DFT results

[mBEEF] Ga4 Sc1 Ta2 [I4/mmm], +1.5% biaxial strain parallel to (001): density of states within about 0.2 eV of the Fermi level = 0.385 states/eV per atom
[DFT-HSE06] Ge1 In4 Te3 [I4/mmm]: density of states within about 0.2 eV of the Fermi level = 0.265 states/eV per atom
[TM] La4SbAs2Te [P2/m]: density of states within about 0.2 eV of the Fermi level = 0.311 states/eV per atom
[DFT-HSE06] TiPt2Al5 [I4/mmm], -2.4% uniaxial strain along [100]: density of states within about 0.2 eV of the Fermi level = 0.265 states/eV per atom, energy relative to the unstrained cell = 4.851 meV/atom, uniaxial stress, positive in tension = -4.268 GPa
[DFT (LDA)] B2 NiAl [Pm-3m]: density of states within about 0.2 eV of the Fermi level = 0.398 states/eV per atom, mean Fermi velocity = 7.561 10⁵ m/s
[DFT-r2SCAN] Ce2 Mo1 O6 [I-42m]: density of states within about 0.2 eV of the Fermi level = 1.781 states/eV per atom, spin polarisation near the Fermi level = 99.88 %, largest spin moment on one atom = 0.711 μB
[MS2] Os1 Ta3 [Pm-3n], -0.75% axial strain in the [110] direction: density of states within about 0.2 eV of the Fermi level = 0.581 states/eV per atom
[DFT-HSE06] Hg2PoTe [P4/mmm], +2% uniaxial strain along [110]: density of states within about 0.2 eV of the Fermi level = 0.472 states/eV per atom, mean Fermi velocity = 7.834 10⁵ m/s, energy relative to the unstrained cell = 2.612 meV/atom, uniaxial stress, positive in tension = 1.473 GPa